Relaxed structures from a DFT study of these cases:
- a 2-atom Pd cluster on bare GaAs(110)
- a single Pd adatom on bare GaAs(110)
- a 3-atom Pd cluster on bare GaAs(110)
- a 4-atom Pd cluster on bare GaAs(110)
- a 5-atom Pd cluster on bare GaAs(110)
- a 6-atom Pd cluster on bare GaAs(110)

They can include metastable forms and reference structures, such as a clean host or a free molecule. Learned potentials proposed many of the starting structures, and made any amorphous part.

A slab (As30Ga30Pd3), relaxed in r2SCAN+rVV10 with the first 24 atoms held:
63
Lattice="11.9803 0 0 0 11.2952 0 0 0 27" pbc="T T F"
As 1.997 1.584 2
As 5.99 1.584 2
As 9.984 1.584 2
As 1.997 7.231 2
As 5.99 7.231 2
As 9.984 7.231 2
Ga 0 0.396 2.671
Ga 3.993 0.396 2.671
Ga 7.987 0.396 2.671
Ga 0 6.044 2.671
Ga 3.993 6.044 2.671
Ga 7.987 6.044 2.671
Ga 1.997 2.787 4.159
Ga 5.99 2.787 4.159
Ga 9.984 2.787 4.159
As 0 4.21 4.238
As 3.993 4.21 4.238
As 7.987 4.21 4.238
Ga 1.997 8.434 4.159
Ga 5.99 8.434 4.159
Ga 9.984 8.434 4.159
As 0 9.858 4.238
As 3.993 9.858 4.238
As 7.987 9.858 4.238
Ga 0.014 0.021 6.224
Ga 8.017 0.101 6.155
As 5.943 1.429 6.225
Ga 3.993 5.648 6.232
As 1.977 7.046 6.218
As 10.009 7.022 6.218
As 5.987 7.063 6.236
Ga 3.944 11.281 6.235
As 1.995 1.469 6.251
As 10.01 1.478 6.258
Ga 0.018 5.572 6.276
Ga 7.975 5.635 6.254
Ga 10.044 8.538 8.115
As 7.93 9.886 8.096
As 3.942 9.823 8.193
As 0.053 9.903 8.22
Ga 5.97 3.024 8.275
As 11.959 4.189 8.313
As 3.928 4.297 8.302
As 8.038 4.28 8.306
Ga 1.973 8.398 8.271
Ga 5.954 8.441 8.31
Ga 9.964 2.716 8.419
Ga 2 2.753 8.389
Pd 6.323 0.74 8.733
Ga 0.097 0.404 9.868
Ga 11.898 6.019 9.926
Ga 3.879 6.153 9.87
Ga 4.122 0.148 10.023
Ga 8.041 6.019 10.019
Pd 8.822 8.641 10.168
Ga 8.21 11.173 10.281
As 2.138 1.52 10.51
As 5.97 7.205 10.514
As 1.888 7.328 10.495
As 10.038 1.484 10.561
Pd 6.156 9.669 10.871
As 9.986 6.785 11.191
As 6.117 0.852 11.264

A slab (As30Ga30Pd3), relaxed in r2SCAN+rVV10 with the first 24 atoms held:
63
Lattice="11.9803 0 0 0 11.2952 0 0 0 27" pbc="T T F"
As 1.997 1.584 2
As 5.99 1.584 2
As 9.984 1.584 2
As 1.997 7.231 2
As 5.99 7.231 2
As 9.984 7.231 2
Ga 0 0.396 2.671
Ga 3.993 0.396 2.671
Ga 7.987 0.396 2.671
Ga 0 6.044 2.671
Ga 3.993 6.044 2.671
Ga 7.987 6.044 2.671
Ga 1.997 2.787 4.159
Ga 5.99 2.787 4.159
Ga 9.984 2.787 4.159
As 0 4.21 4.238
As 3.993 4.21 4.238
As 7.987 4.21 4.238
Ga 1.997 8.434 4.159
Ga 5.99 8.434 4.159
Ga 9.984 8.434 4.159
As 0 9.858 4.238
As 3.993 9.858 4.238
As 7.987 9.858 4.238
Ga 7.987 0.007 6.23
As 1.998 1.39 6.177
As 5.995 1.446 6.25
As 9.979 1.444 6.246
Ga 4.007 5.696 6.183
Ga 11.968 5.69 6.188
As 1.996 7.076 6.233
As 6.024 7.078 6.236
As 9.951 7.077 6.238
Ga 4.029 11.29 6.24
Ga 11.947 11.29 6.241
Ga 7.987 5.584 6.278
Ga 2.003 2.958 8.008
As 4.131 4.343 8.231
As 11.843 4.33 8.23
As 0.01 9.839 8.196
As 3.985 9.836 8.193
As 7.989 9.885 8.221
As 7.983 4.15 8.307
Ga 1.997 8.413 8.298
Ga 6.001 8.452 8.296
Ga 9.977 8.45 8.298
Ga 5.968 2.702 8.392
Ga 9.997 2.704 8.386
Ga 7.989 6.039 9.814
Ga 7.987 0.378 9.862
Pd 2.007 4.958 9.881
Ga 0.058 0.128 10.011
Ga 3.939 0.118 10.013
Pd 0.592 2.568 9.973
Pd 3.438 2.565 9.963
Ga 4.094 6.178 9.987
Ga 11.885 6.162 9.979
As 9.895 7.344 10.515
As 6.089 7.352 10.517
As 5.933 1.467 10.57
As 10.04 1.473 10.562
As 1.994 7.44 10.559
As 2.003 0.876 11.306

A slab (As30Ga30Pd3), relaxed in r2SCAN+rVV10 with the first 24 atoms held:
63
Lattice="11.9803 0 0 0 11.2952 0 0 0 27" pbc="T T F"
As 1.997 1.584 2
As 5.99 1.584 2
As 9.984 1.584 2
As 1.997 7.231 2
As 5.99 7.231 2
As 9.984 7.231 2
Ga 0 0.396 2.671
Ga 3.993 0.396 2.671
Ga 7.987 0.396 2.671
Ga 0 6.044 2.671
Ga 3.993 6.044 2.671
Ga 7.987 6.044 2.671
Ga 1.997 2.787 4.159
Ga 5.99 2.787 4.159
Ga 9.984 2.787 4.159
As 0 4.21 4.238
As 3.993 4.21 4.238
As 7.987 4.21 4.238
Ga 1.997 8.434 4.159
Ga 5.99 8.434 4.159
Ga 9.984 8.434 4.159
As 0 9.858 4.238
As 3.993 9.858 4.238
As 7.987 9.858 4.238
Ga 3.995 0.133 6.137
As 9.984 1.409 6.241
As 1.959 1.459 6.248
As 6.03 1.46 6.248
Ga 3.993 5.644 6.234
Ga 7.999 5.639 6.221
Ga 11.965 5.637 6.221
As 1.982 7.049 6.244
As 6.001 7.051 6.245
As 9.983 7.079 6.234
Ga 0.006 11.267 6.244
Ga 7.982 11.265 6.246
As 3.99 9.839 7.932
As 3.993 4.2 8.2
As 8.002 4.224 8.217
As 11.967 4.224 8.216
As 8.003 9.803 8.225
As 11.956 9.807 8.226
Ga 1.986 2.81 8.324
Ga 6.001 2.811 8.325
Ga 9.984 2.779 8.3
Ga 1.976 8.314 8.357
Ga 5.995 8.309 8.363
Ga 9.981 8.368 8.351
Pd 2.194 10.716 9.582
Pd 5.784 10.707 9.579
Ga 8.015 6.022 9.83
Ga 11.976 6.023 9.826
Ga 8.065 0.326 9.894
Ga 11.896 0.329 9.9
Pd 3.963 8.406 9.925
Ga 3.996 5.799 10.004
Ga 3.991 0.843 10.323
As 9.979 1.616 10.508
As 9.995 7.228 10.519
As 1.81 1.834 10.608
As 6.174 1.829 10.607
As 5.995 6.995 10.721
As 2.002 6.976 10.762

A slab (As30Ga30Pd3), relaxed in r2SCAN+rVV10 with the first 24 atoms held:
63
Lattice="11.9803 0 0 0 11.2952 0 0 0 27" pbc="T T F"
As 1.997 1.584 2
As 5.99 1.584 2
As 9.984 1.584 2
As 1.997 7.231 2
As 5.99 7.231 2
As 9.984 7.231 2
Ga 0 0.396 2.671
Ga 3.993 0.396 2.671
Ga 7.987 0.396 2.671
Ga 0 6.044 2.671
Ga 3.993 6.044 2.671
Ga 7.987 6.044 2.671
Ga 1.997 2.787 4.159
Ga 5.99 2.787 4.159
Ga 9.984 2.787 4.159
As 0 4.21 4.238
As 3.993 4.21 4.238
As 7.987 4.21 4.238
Ga 1.997 8.434 4.159
Ga 5.99 8.434 4.159
Ga 9.984 8.434 4.159
As 0 9.858 4.238
As 3.993 9.858 4.238
As 7.987 9.858 4.238
Ga 8.015 0 6.232
As 1.981 1.419 6.228
As 5.996 1.395 6.212
As 10 1.438 6.23
Ga 0.007 5.648 6.239
Ga 8.03 5.641 6.24
As 1.998 7.093 6.245
As 6.004 7.056 6.204
As 9.996 7.095 6.239
Ga 3.977 11.286 6.238
Ga 11.977 11.277 6.236
Ga 3.98 5.647 6.259
Ga 6.005 2.781 8.221
As 0.003 4.227 8.237
As 3.919 4.202 8.247
As 8.013 4.235 8.243
Ga 6.016 8.618 8.224
As 11.967 9.858 8.239
Ga 1.963 2.758 8.305
Ga 9.998 2.8 8.295
Ga 1.978 8.413 8.338
Ga 9.984 8.397 8.348
As 3.957 9.881 8.263
As 8.039 9.924 8.277
Pd 6.056 6.297 8.743
Ga 3.939 0.434 9.813
Ga 11.963 0.394 9.813
Ga 11.975 6.059 9.815
Ga 8.008 0.473 9.85
Ga 8.086 5.836 10.183
Ga 3.922 6.025 10.191
Pd 5.362 4.018 10.323
As 5.955 1.55 10.519
As 1.954 1.612 10.494
As 10.005 1.651 10.488
As 10.015 7.245 10.517
As 1.921 7.301 10.526
As 5.926 7.207 11.119
Pd 6.795 5.252 12.121

A slab (As30Ga30Pd3), relaxed in r2SCAN+rVV10 with the first 24 atoms held:
63
Lattice="11.9803 0 0 0 11.2952 0 0 0 27" pbc="T T F"
As 1.997 1.584 2
As 5.99 1.584 2
As 9.984 1.584 2
As 1.997 7.231 2
As 5.99 7.231 2
As 9.984 7.231 2
Ga 0 0.396 2.671
Ga 3.993 0.396 2.671
Ga 7.987 0.396 2.671
Ga 0 6.044 2.671
Ga 3.993 6.044 2.671
Ga 7.987 6.044 2.671
Ga 1.997 2.787 4.159
Ga 5.99 2.787 4.159
Ga 9.984 2.787 4.159
As 0 4.21 4.238
As 3.993 4.21 4.238
As 7.987 4.21 4.238
Ga 1.997 8.434 4.159
Ga 5.99 8.434 4.159
Ga 9.984 8.434 4.159
As 0 9.858 4.238
As 3.993 9.858 4.238
As 7.987 9.858 4.238
As 5.987 1.349 6.171
As 2.001 1.395 6.239
As 9.998 1.357 6.176
Ga 0.01 5.688 6.233
Ga 3.988 5.69 6.233
Ga 7.987 5.723 6.161
As 9.995 7.119 6.25
As 1.998 7.141 6.264
As 5.984 7.123 6.252
Ga 0.013 11.242 6.258
Ga 3.99 11.239 6.257
Ga 7.996 11.222 6.277
As 7.981 4.246 8.027
Ga 5.999 2.829 8.089
Ga 9.965 2.84 8.094
As 0.041 4.227 8.204
As 3.947 4.229 8.206
Ga 1.994 2.769 8.284
As 7.987 9.832 8.348
As 4.053 9.884 8.321
As 11.917 9.886 8.326
Ga 6.005 8.317 8.44
Ga 9.964 8.313 8.437
Ga 1.995 8.522 8.355
Ga 0.021 0.513 9.824
Ga 3.948 0.512 9.817
Ga 7.974 0.51 9.796
Ga 0.083 6.043 9.94
Ga 3.908 6.045 9.953
Pd 5.679 4.363 10.226
Pd 10.273 4.375 10.247
Ga 7.98 5.464 10.209
As 5.999 1.76 10.402
As 9.95 1.769 10.395
As 1.987 1.711 10.526
As 1.994 7.334 10.527
As 6.046 7.065 10.601
As 9.935 7.061 10.599
Pd 7.966 3.19 11.283

A slab (As30Ga30Pd3), relaxed in r2SCAN+rVV10 with the first 24 atoms held:
63
Lattice="11.9803 0 0 0 11.2952 0 0 0 27" pbc="T T F"
As 1.997 1.584 2
As 5.99 1.584 2
As 9.984 1.584 2
As 1.997 7.231 2
As 5.99 7.231 2
As 9.984 7.231 2
Ga 0 0.396 2.671
Ga 3.993 0.396 2.671
Ga 7.987 0.396 2.671
Ga 0 6.044 2.671
Ga 3.993 6.044 2.671
Ga 7.987 6.044 2.671
Ga 1.997 2.787 4.159
Ga 5.99 2.787 4.159
Ga 9.984 2.787 4.159
As 0 4.21 4.238
As 3.993 4.21 4.238
As 7.987 4.21 4.238
Ga 1.997 8.434 4.159
Ga 5.99 8.434 4.159
Ga 9.984 8.434 4.159
As 0 9.858 4.238
As 3.993 9.858 4.238
As 7.987 9.858 4.238
Ga 0.009 0.007 6.229
Ga 3.983 0.009 6.227
As 1.995 1.46 6.246
Ga 0.017 5.631 6.223
Ga 3.978 5.63 6.224
Ga 7.986 5.645 6.219
As 5.967 7.039 6.193
As 10.006 7.037 6.191
As 1.997 7.072 6.24
Ga 7.987 0.024 6.257
As 5.979 1.441 6.26
As 9.993 1.442 6.261
As 7.99 9.695 8.094
As 7.988 4.204 8.196
As 0.084 9.872 8.207
As 3.911 9.872 8.204
Ga 5.997 2.784 8.35
Ga 9.98 2.784 8.349
Ga 1.997 2.864 8.295
As 4.016 4.259 8.254
As 11.959 4.261 8.254
Ga 5.919 8.355 8.258
Ga 10.059 8.354 8.257
Ga 1.997 8.36 8.356
Pd 5.97 10.675 9.551
Pd 10.004 10.677 9.556
Ga 7.989 5.984 9.809
Ga 0.125 0.461 9.933
Ga 3.87 0.461 9.927
Ga 0.004 6.06 9.893
Ga 3.994 6.058 9.892
Ga 7.987 0.488 10.416
As 1.998 1.769 10.536
As 6.053 7.245 10.503
As 9.926 7.246 10.503
As 5.908 1.793 10.619
As 10.069 1.795 10.618
As 2 7.261 10.557
Pd 7.988 9.164 10.602

A slab (As30Ga30Pd3), relaxed in r2SCAN+rVV10 with the first 24 atoms held:
63
Lattice="11.9803 0 0 0 11.2952 0 0 0 27" pbc="T T F"
As 1.997 1.584 2
As 5.99 1.584 2
As 9.984 1.584 2
As 1.997 7.231 2
As 5.99 7.231 2
As 9.984 7.231 2
Ga 0 0.396 2.671
Ga 3.993 0.396 2.671
Ga 7.987 0.396 2.671
Ga 0 6.044 2.671
Ga 3.993 6.044 2.671
Ga 7.987 6.044 2.671
Ga 1.997 2.787 4.159
Ga 5.99 2.787 4.159
Ga 9.984 2.787 4.159
As 0 4.21 4.238
As 3.993 4.21 4.238
As 7.987 4.21 4.238
Ga 1.997 8.434 4.159
Ga 5.99 8.434 4.159
Ga 9.984 8.434 4.159
As 0 9.858 4.238
As 3.993 9.858 4.238
As 7.987 9.858 4.238
Ga 3.971 5.787 6.143
Ga 8.01 5.787 6.146
As 1.987 1.348 6.227
As 5.989 1.329 6.154
As 9.993 1.347 6.228
Ga -0.001 5.658 6.232
As 1.962 7.148 6.262
As 10.018 7.149 6.262
As 5.99 7.152 6.252
Ga 0 11.211 6.267
Ga 3.998 11.215 6.278
Ga 7.981 11.215 6.278
As 4.007 4.178 7.958
As 7.979 4.177 7.959
Ga 5.992 2.757 8.107
Ga 1.958 2.809 8.17
Ga 10.028 2.802 8.177
As 0.001 4.221 8.225
As 0.002 9.876 8.322
As 4.032 9.868 8.338
As 7.949 9.868 8.339
Ga 2.021 8.448 8.402
Ga 9.963 8.449 8.402
Ga 5.991 8.328 8.454
Ga 0.002 6.036 9.841
Ga 0.008 0.463 9.872
Ga 3.941 5.741 9.94
Ga 8.044 5.744 9.942
Ga 3.936 0.402 9.979
Ga 8.052 0.405 9.975
Pd 3.31 3.159 10.148
Pd 8.675 3.174 10.152
Pd 5.992 4.255 10.318
As 5.994 1.676 10.404
As 2.036 7.143 10.494
As 9.949 7.146 10.495
As 5.992 7.011 10.573
As 1.968 1.328 10.988
As 10.023 1.336 10.975

A slab (As30Ga30Pd3), relaxed in r2SCAN+rVV10 with the first 24 atoms held:
63
Lattice="11.9803 0 0 0 11.2952 0 0 0 27" pbc="T T F"
As 1.997 1.584 2
As 5.99 1.584 2
As 9.984 1.584 2
As 1.997 7.231 2
As 5.99 7.231 2
As 9.984 7.231 2
Ga 0 0.396 2.671
Ga 3.993 0.396 2.671
Ga 7.987 0.396 2.671
Ga 0 6.044 2.671
Ga 3.993 6.044 2.671
Ga 7.987 6.044 2.671
Ga 1.997 2.787 4.159
Ga 5.99 2.787 4.159
Ga 9.984 2.787 4.159
As 0 4.21 4.238
As 3.993 4.21 4.238
As 7.987 4.21 4.238
Ga 1.997 8.434 4.159
Ga 5.99 8.434 4.159
Ga 9.984 8.434 4.159
As 0 9.858 4.238
As 3.993 9.858 4.238
As 7.987 9.858 4.238
Ga 7.992 0.007 6.242
Ga 11.955 0.003 6.226
Ga 3.983 0.107 6.165
As 1.959 1.454 6.239
As 9.98 1.458 6.245
Ga 3.99 5.619 6.25
Ga 8.012 5.613 6.24
As 1.977 7.032 6.224
As 6.008 7.012 6.173
As 9.99 7.064 6.238
As 6.012 1.466 6.251
Ga 11.966 5.604 6.253
As 4.042 9.829 8.021
As 3.989 4.199 8.242
Ga 6.057 8.389 8.177
Ga 1.958 8.492 8.176
As 8.037 9.888 8.231
As 11.936 9.862 8.218
Ga 2.007 2.759 8.344
Ga 10.001 2.81 8.336
As 0.032 4.233 8.287
As 7.982 4.211 8.262
Ga 9.972 8.402 8.316
Ga 5.977 2.741 8.386
Ga 0.012 0.376 9.819
Ga 8.185 6.013 9.864
Ga 0.121 6.056 9.908
Ga 3.893 0.112 9.987
Ga 8.045 0.436 10.002
Ga 3.877 5.887 9.976
Pd 6.076 10.315 9.963
Pd 3.311 8.649 10.163
As 6.007 7.024 10.289
As 2.009 1.526 10.498
As 10.051 1.629 10.511
As 10.091 7.291 10.518
As 5.922 1.603 10.555
As 2.04 6.833 11.157
Pd 5.451 8.598 11.881

A slab (As30Ga30Pd3), relaxed in r2SCAN+rVV10 with the first 24 atoms held:
63
Lattice="11.9803 0 0 0 11.2952 0 0 0 27" pbc="T T F"
As 1.997 1.584 2
As 5.99 1.584 2
As 9.984 1.584 2
As 1.997 7.231 2
As 5.99 7.231 2
As 9.984 7.231 2
Ga 0 0.396 2.671
Ga 3.993 0.396 2.671
Ga 7.987 0.396 2.671
Ga 0 6.044 2.671
Ga 3.993 6.044 2.671
Ga 7.987 6.044 2.671
Ga 1.997 2.787 4.159
Ga 5.99 2.787 4.159
Ga 9.984 2.787 4.159
As 0 4.21 4.238
As 3.993 4.21 4.238
As 7.987 4.21 4.238
Ga 1.997 8.434 4.159
Ga 5.99 8.434 4.159
Ga 9.984 8.434 4.159
As 0 9.858 4.238
As 3.993 9.858 4.238
As 7.987 9.858 4.238
Ga 7.988 0.012 6.226
Ga 3.989 0.052 6.221
As 9.986 1.443 6.234
Ga 3.992 5.626 6.242
Ga 8.009 5.615 6.229
Ga 11.962 5.65 6.22
As 6.016 7.012 6.181
As 1.982 7.055 6.233
As 9.973 7.087 6.235
Ga 11.971 11.293 6.235
As 6 1.447 6.254
As 1.978 1.451 6.257
As 4.024 9.722 8.019
As 4.013 4.197 8.248
As 7.991 4.215 8.243
As 11.976 4.269 8.237
Ga 6.019 8.33 8.232
As 7.964 9.881 8.202
As 11.936 9.869 8.237
Ga 1.978 2.826 8.325
Ga 9.991 2.807 8.3
Ga 1.933 8.414 8.286
Ga 9.951 8.438 8.317
Ga 6.016 2.748 8.366
Pd 5.716 10.609 9.683
Ga 11.897 0.416 9.804
Ga 4.028 6.014 9.838
Ga 7.997 6.037 9.832
Ga 11.963 6.088 9.838
Ga 8.047 0.246 10.039
Ga 3.741 0.583 10.312
Pd 3.121 9.492 10.273
As 9.937 1.637 10.468
As 6.002 7.255 10.474
As 9.969 7.276 10.497
As 1.719 1.809 10.559
As 2.032 7.176 10.557
As 5.733 1.973 10.725
Pd 6.723 0.242 12.022

A slab (As30Ga30Pd3), relaxed in PBEsol with the first 24 atoms held:
63
Lattice="11.9803 0 0 0 11.2952 0 0 0 27" pbc="T T F"
As 1.997 1.584 2
As 5.99 1.584 2
As 9.984 1.584 2
As 1.997 7.231 2
As 5.99 7.231 2
As 9.984 7.231 2
Ga 0 0.396 2.671
Ga 3.993 0.396 2.671
Ga 7.987 0.396 2.671
Ga 0 6.044 2.671
Ga 3.993 6.044 2.671
Ga 7.987 6.044 2.671
Ga 1.997 2.787 4.159
Ga 5.99 2.787 4.159
Ga 9.984 2.787 4.159
As 0 4.21 4.238
As 3.993 4.21 4.238
As 7.987 4.21 4.238
Ga 1.997 8.434 4.159
Ga 5.99 8.434 4.159
Ga 9.984 8.434 4.159
As 0 9.858 4.238
As 3.993 9.858 4.238
As 7.987 9.858 4.238
As 5.98 1.338 6.165
As 9.989 1.338 6.164
As 1.994 1.397 6.248
Ga 0.005 5.699 6.235
Ga 3.987 5.698 6.236
Ga 7.987 5.729 6.165
As 5.983 7.133 6.262
As 9.99 7.135 6.263
As 1.997 7.152 6.272
Ga 0.012 11.235 6.264
Ga 3.976 11.235 6.264
Ga 7.984 11.202 6.292
As 7.988 4.253 8.047
Ga 6.016 2.812 8.081
Ga 9.961 2.812 8.08
As 0.042 4.217 8.201
As 3.954 4.217 8.202
Ga 1.997 2.754 8.308
As 4.06 9.889 8.338
As 11.911 9.89 8.339
Ga 1.995 8.53 8.368
As 7.985 9.847 8.39
Ga 6.009 8.309 8.467
Ga 9.962 8.31 8.47
Ga 0.042 0.543 9.814
Ga 3.955 0.543 9.812
Ga 7.987 0.586 9.784
Ga 0.103 6.031 9.945
Ga 3.888 6.035 9.94
Pd 5.709 4.391 10.167
Pd 10.261 4.39 10.165
Ga 7.985 5.483 10.252
As 5.994 1.819 10.431
As 9.98 1.819 10.432
As 1.995 7.346 10.549
As 1.999 1.731 10.567
As 6.026 7.049 10.631
As 9.945 7.047 10.633
Pd 7.985 3.174 11.232

A slab (As30Ga30Pd3), relaxed in rev-vdW-DF2 with the first 24 atoms held:
63
Lattice="11.9803 0 0 0 11.2952 0 0 0 27" pbc="T T F"
As 1.997 1.584 2
As 5.99 1.584 2
As 9.984 1.584 2
As 1.997 7.231 2
As 5.99 7.231 2
As 9.984 7.231 2
Ga 0 0.396 2.671
Ga 3.993 0.396 2.671
Ga 7.987 0.396 2.671
Ga 0 6.044 2.671
Ga 3.993 6.044 2.671
Ga 7.987 6.044 2.671
Ga 1.997 2.787 4.159
Ga 5.99 2.787 4.159
Ga 9.984 2.787 4.159
As 0 4.21 4.238
As 3.993 4.21 4.238
As 7.987 4.21 4.238
Ga 1.997 8.434 4.159
Ga 5.99 8.434 4.159
Ga 9.984 8.434 4.159
As 0 9.858 4.238
As 3.993 9.858 4.238
As 7.987 9.858 4.238
As 5.983 1.367 6.219
As 9.99 1.369 6.221
Ga 7.987 5.704 6.21
As 1.996 1.41 6.288
Ga 0.006 5.677 6.277
Ga 3.988 5.677 6.278
As 1.997 7.149 6.309
As 5.982 7.131 6.296
As 9.992 7.131 6.296
Ga 0.007 11.236 6.297
Ga 3.985 11.236 6.297
Ga 7.988 11.211 6.319
As 7.986 4.267 8.142
Ga 6.012 2.816 8.199
Ga 9.963 2.819 8.202
As 0.038 4.239 8.302
As 3.956 4.238 8.303
Ga 1.997 2.754 8.388
Ga 1.996 8.518 8.437
As 7.987 9.823 8.419
As 4.063 9.891 8.395
As 11.909 9.892 8.395
Ga 6.006 8.287 8.539
Ga 9.969 8.285 8.541
Ga 7.986 0.503 9.912
Ga 0.042 0.506 9.955
Ga 3.949 0.505 9.953
Ga 0.106 6.046 10.092
Ga 3.887 6.05 10.094
Pd 5.68 4.371 10.4
Pd 10.285 4.373 10.413
Ga 7.985 5.482 10.356
As 6.015 1.784 10.562
As 9.956 1.786 10.561
As 1.996 1.744 10.69
As 1.995 7.399 10.683
As 6.04 7.089 10.765
As 9.937 7.086 10.767
Pd 7.981 3.211 11.478

A slab (As30Ga30Pd3), relaxed in PBEsol with the first 24 atoms held:
63
Lattice="11.9803 0 0 0 11.2952 0 0 0 27" pbc="T T F"
As 1.997 1.584 2
As 5.99 1.584 2
As 9.984 1.584 2
As 1.997 7.231 2
As 5.99 7.231 2
As 9.984 7.231 2
Ga 0 0.396 2.671
Ga 3.993 0.396 2.671
Ga 7.987 0.396 2.671
Ga 0 6.044 2.671
Ga 3.993 6.044 2.671
Ga 7.987 6.044 2.671
Ga 1.997 2.787 4.159
Ga 5.99 2.787 4.159
Ga 9.984 2.787 4.159
As 0 4.21 4.238
As 3.993 4.21 4.238
As 7.987 4.21 4.238
Ga 1.997 8.434 4.159
Ga 5.99 8.434 4.159
Ga 9.984 8.434 4.159
As 0 9.858 4.238
As 3.993 9.858 4.238
As 7.987 9.858 4.238
As 6.004 6.944 6.118
Ga 8 0.024 6.227
Ga 11.975 0.007 6.236
Ga 3.983 0.121 6.184
As 6.019 1.47 6.249
Ga 8.037 5.593 6.246
Ga 11.969 5.618 6.247
As 9.985 7.081 6.243
As 1.965 1.486 6.26
As 9.99 1.467 6.25
Ga 3.967 5.581 6.274
As 1.983 7.042 6.253
As 4.022 9.761 7.975
Ga 6.03 8.291 8.09
As 7.955 9.881 8.193
As 11.906 9.863 8.227
Ga 9.985 2.809 8.347
As 0.022 4.234 8.275
As 4.027 4.208 8.315
As 7.988 4.244 8.295
Ga 1.883 8.411 8.296
Ga 9.93 8.438 8.316
Ga 6.032 2.738 8.378
Ga 2.012 2.781 8.392
Ga 11.897 0.41 9.8
Ga 0.022 6.127 9.789
Ga 8.033 6.137 9.835
Ga 3.998 6.041 9.943
Pd 5.887 9.982 9.945
Ga 3.865 0.199 9.974
Ga 7.966 0.261 10.045
Pd 3.324 8.919 10.186
As 1.91 1.537 10.513
As 9.921 1.608 10.495
As 5.993 7.348 10.453
As 10.023 7.325 10.512
As 5.603 1.847 10.658
As 1.993 7.029 10.874
Pd 6.594 0.214 12.002

A slab (As30Ga30Pd3), relaxed in rev-vdW-DF2 with the first 24 atoms held:
63
Lattice="11.9803 0 0 0 11.2952 0 0 0 27" pbc="T T F"
As 1.997 1.584 2
As 5.99 1.584 2
As 9.984 1.584 2
As 1.997 7.231 2
As 5.99 7.231 2
As 9.984 7.231 2
Ga 0 0.396 2.671
Ga 3.993 0.396 2.671
Ga 7.987 0.396 2.671
Ga 0 6.044 2.671
Ga 3.993 6.044 2.671
Ga 7.987 6.044 2.671
Ga 1.997 2.787 4.159
Ga 5.99 2.787 4.159
Ga 9.984 2.787 4.159
As 0 4.21 4.238
As 3.993 4.21 4.238
As 7.987 4.21 4.238
Ga 1.997 8.434 4.159
Ga 5.99 8.434 4.159
Ga 9.984 8.434 4.159
As 0 9.858 4.238
As 3.993 9.858 4.238
As 7.987 9.858 4.238
As 6.018 7.018 6.218
Ga 3.987 0.043 6.265
Ga 7.985 0.007 6.264
As 1.976 1.465 6.303
As 5.998 1.462 6.299
As 9.987 1.456 6.279
Ga 3.997 5.609 6.288
Ga 8.014 5.603 6.272
Ga 11.964 5.647 6.26
As 1.991 7.065 6.278
As 9.973 7.105 6.285
Ga 11.972 11.283 6.277
As 4.022 9.734 8.123
As 4.027 4.197 8.335
As 7.988 4.225 8.327
As 0 4.283 8.314
Ga 6.016 8.308 8.316
As 7.948 9.894 8.283
As 11.94 9.875 8.315
Ga 1.982 2.813 8.423
Ga 9.995 2.796 8.393
Ga 1.931 8.386 8.392
Ga 9.943 8.428 8.419
Ga 6.025 2.713 8.478
Pd 5.703 10.627 9.808
Ga 11.901 0.412 9.943
Ga 4.027 6.01 9.981
Ga 7.983 6.039 9.978
Ga 11.951 6.089 9.977
Ga 8.049 0.246 10.172
Pd 3.108 9.508 10.404
Ga 3.734 0.615 10.508
As 9.934 1.671 10.618
As 5.99 7.316 10.622
As 1.697 1.869 10.719
As 2.03 7.198 10.727
As 9.96 7.315 10.654
As 5.739 2.029 10.909
Pd 6.707 0.248 12.182

A slab (As30Ga30Pd4), relaxed in r2SCAN+rVV10 with the first 24 atoms held:
64
Lattice="11.9803 0 0 0 11.2952 0 0 0 27" pbc="T T F"
As 1.997 1.584 2
As 5.99 1.584 2
As 9.984 1.584 2
As 1.997 7.231 2
As 5.99 7.231 2
As 9.984 7.231 2
Ga 0 0.396 2.671
Ga 3.993 0.396 2.671
Ga 7.987 0.396 2.671
Ga 0 6.044 2.671
Ga 3.993 6.044 2.671
Ga 7.987 6.044 2.671
Ga 1.997 2.787 4.159
Ga 5.99 2.787 4.159
Ga 9.984 2.787 4.159
As 0 4.21 4.238
As 3.993 4.21 4.238
As 7.987 4.21 4.238
Ga 1.997 8.434 4.159
Ga 5.99 8.434 4.159
Ga 9.984 8.434 4.159
As 0 9.858 4.238
As 3.993 9.858 4.238
As 7.987 9.858 4.238
As 5.979 6.979 6.149
Ga 0.005 0.016 6.231
Ga 3.999 0.045 6.247
Ga 7.991 0.049 6.232
Ga 0.001 5.628 6.223
Ga 3.973 5.614 6.216
Ga 8.003 5.629 6.221
As 1.984 7.045 6.187
As 10.001 7.053 6.232
As 1.988 1.457 6.266
As 5.996 1.471 6.268
As 9.997 1.469 6.272
As 7.96 9.701 8.032
As 4.053 9.774 8.136
As 3.989 4.208 8.214
Ga 5.991 8.281 8.204
Ga 1.99 8.408 8.214
As 11.953 9.906 8.224
Ga 10.013 2.886 8.323
As 0.038 4.31 8.283
As 7.981 4.261 8.252
Ga 10.038 8.39 8.305
Ga 1.998 2.786 8.366
Ga 5.999 2.799 8.377
Pd 6.246 10.804 9.538
Ga 3.994 5.986 9.835
Pd 1.991 10.553 9.766
Ga 7.995 6.043 9.9
Ga 0.05 6.143 9.914
Ga 11.9 0.464 9.994
Ga 8.197 0.63 10.341
Pd 8.829 9.551 10.296
Ga 4.085 0.459 10.396
As 5.95 7.236 10.499
As 2.104 7.351 10.483
As 1.998 1.76 10.615
As 10.15 1.947 10.614
As 9.964 7.248 10.602
Pd 4.23 9.226 10.606
As 6.067 1.897 10.682
